Computed values

Au(100) + 8.9 F/nm² (adsorbed on the bare surface), removal of one surface atom as AuF3(g), cell area 1.34 nm² | rev-vdW-DF2//r2SCAN+rVV10 (remark: not checked against measurements; a rebuilt layer, which a real surface needn't reach; an upper bound) | ΔE$_{removal}$ at the most favorable site found, with any ligands drawn from the surface 3.14 eV
Mo(211) at zero adsorbate coverage, removal of one surface atom as Mo(g), cell area 0.97 nm² | rev-vdW-DF2//r2SCAN+rVV10 (remark: not checked against measurements; an upper bound; its electronic state is in doubt; r2SCAN+rVV10's magnetism here may be an artefact) | ΔE$_{removal}$ at the most favorable site found, with any ligands drawn from the surface 7.65 eV